First-principles data

Within r²SCAN, H<sub>i</sub>–F<sub>O</sub> in monoclinic HfO<sub>2</sub> (P2<sub>1</sub>/c) (O site, CN = 3 (Hf), d<sub>avg</sub> = 2.08 Å, M = 0 μB (q = 0), 1 μB (q = -1)) (remark: one charge is never the lowest (negative U); one charge would lose its carrier to a band; the host also self-traps holes; such values missed their lab check) is found to have an emission width at 0 K (hole capture at charge -1) of 0.53 eV.